First-principles data

| Compound | Space group | System | Functional | net cell magnetic moment change ΔM for one added N atom [μ_B] |
|---|---|---|---|---|
| HfZr₂C₃ | P3̄m1, trigonal | N at an interstitial site (Nᵢ) | DFT-r2SCAN | 0.00 |